DFT results

According to rev-vdW-DF2, Cl2GeY2 (R-3m, no. 166) has a volume of 26.1 Å³ per atom.

At the GFN1-xTB (tight binding) level, CdPb5Se3Te3 (P3m1, no. 156) shows a lowest optical phonon at the zone centre (negative if imaginary) of 34.19 cm⁻¹.

At the r²SCAN level, CuGe (Immm, no. 71) shows a volume of 15.4 Å³ per atom.

According to PBEsol, CsO2P (P3121, no. 152) has a formation energy of -1.86 eV per atom.

At the r2SCAN+D3(BJ) level, In4Te2SeS (R3m) shows a hole mass (harmonic mean over directions) of 0.187 m_e.

According to rVV10, C4H5BrAtN3 (P-1) has a volume of 14.2 Å³ per atom.

According to SOGGA11, V2Fe (P-3m1) has a density of states within about 0.2 eV of the Fermi level of 1.235 states/eV per atom and a mean Fermi velocity of 2.545 10⁵ m/s.

At the PBEsol level, GeSi6SnSr4Zn8 (I-42m, no. 121) (at 5 gigapascals) shows a volume of 18.2 Å³ per atom.

At the r2SCAN+SOC level, Ag4BiSn (F-43m, no. 216) shows a density of states within about 0.2 eV of the Fermi level of 0.383 states/eV per atom.

At the MACE-MPA-0 (machine-learned potential) level, Au7In2Ni2 (Immm, no. 71) shows a lowest optical phonon at the zone centre (negative if imaginary) of 47.11 cm⁻¹.

According to HSE06, AsBe2N3 (Cmc21, no. 36) has a volume of 8.5 Å³ per atom.

According to HSEsol, InRu2Y3 (P4/mmm, no. 123) (ε_[100] = +2%, uniaxial) has a calculated band gap of 0.00 eV.